formula; symmetry; measured; method; remark; energy of formation [eV per atom]
Al6N2P2SbAs; No. 1; -; MACE-MPA-0 (machine-learned potential); -; -0.59
LaLi2InO4; No. 164; -; RPA@r²SCAN; -; -2.28
NaCdP; No. 187; -; DFT-LDA; -; -0.23
LaPd5P; P4/mmm; -; HSE; -; -0.85
SrAl2B2O7; No. 155; -; MACE-MPA-0 (machine-learned potential); -; -3.01
K2TeCl4I2; No. 87; -; GGA-PBEsol; -; -1.19
Nb2PdSi2; No. 71; -; PET-OMAD-S (machine-learned potential); -; -0.72
AgLiZnTe2; No. 156; -; SevenNet-l3i5 (machine-learned potential); -; -0.45
SrMgCu2As2; No. 164; -; GGA-PBEsol; -; -0.60
MgInP; No. 156; -; PBEsol+D3; doubtful: it includes the strain energy of another functional's geometry; -0.29
Y3Sc3RhSi2; No. 189; -; PET-MAD-S 1.6 (machine-learned potential); -; -0.74
Hg3ZnSe2Te2; No. 160; -; r²SCAN+SOC; -; -0.32
TaAu; P4/nmm; -; RPA@r²SCAN; -; -0.09
Sr2Pt3Sn; No. 166; -; vdW-DF2; -; -0.89
Li3TaTe4; No. 215; -; r²SCAN; -; -0.80
lithium uranate; No. 139; Li2UO4 (Pnma): formation enthalpy -1968.2 kJ/mol (298.15 K, weighted average of two calorimetric cycles, solution calorimetry); r²SCAN; -; -2.70
Y2PtAg; No. 123; -; TM; -; -0.68
MgZn2Te3; Pmn21; -; GGA-PBEsol; -; -0.53
Mg2SnTe3; No. 164; -; PET-OMat-S (machine-learned potential); -; -0.63
Li2Hg2TeSe; No. 12; -; r²SCAN; -; -0.68
silver antimonate; No. 12; -; r²SCAN+D4; -; -1.18
In3AsS2; Immm; -; GGA-PBEsol; -; -0.39
Sc6Cu4AlIn; I4/mmm; -; PET-OMAD-S (machine-learned potential); -; -0.34
Zn3Cd3SeTe5; P3m1; -; vdW-DF2; -; -0.48
WRu2Ir; Cmcm; -; GGA-PBEsol; -; -0.24
Mg7Sb; No. 187; -; HSE; -; -0.08
InBSb2; No. 160; -; SevenNet-l3i5 (machine-learned potential); -; 0.31
CsPdBr3; C2/m; -; HSE; -; -1.17
Sb4SeS; No. 2; -; MS0; doubtful: it includes the strain energy of another functional's geometry; 0.02
BaAuInGe2; No. 119; -; LAK; -; -0.40
CaAuZn2; No. 160; -; r²SCAN+SOC; -; -0.45
Mg3Te2S; Cm; -; HSE06+D3(BJ); -; -1.09